Calculated properties

LuBiB15C11N15H26Te3 (space group #1); HSE06 with spin-orbit coupling; overall share of the conduction edge's spins on one axis in HSE06 50 %; share of Rashba's pattern in the valence edge's spins in HSE06 0.00 %
BiO6PbYZr (space group #100); HSE06 with spin-orbit coupling; overall share of the conduction edge's spins on one axis in HSE06 50 %; valley splitting of the valence edge in HSE06 16 meV; excess of the least direct gap over the band gap with spin-orbit coupling in HSE06 0.12 eV
BiF4Ge2H12N3PbTe4 (space group #160); HSE06 with spin-orbit coupling; overall share of the conduction edge's spins on one axis in HSE06 50 %; valley splitting of the valence edge in HSE06 0.000 meV; excess of the least direct gap over the band gap with spin-orbit coupling in HSE06 0.00 eV